When Mo$_{4}$WAl [C2/m] is calculated with r2SCAN, the mean distance from Mo to its 8 nearest neighbours is 2.709 Å and the mean distance from W to its 8 nearest neighbours is 2.732 Å. When TaMo$_{5}$W$_{3}$ [Imm2] is calculated with r2SCAN, the mean distance from Mo to its 8 nearest neighbours is 2.746 Å.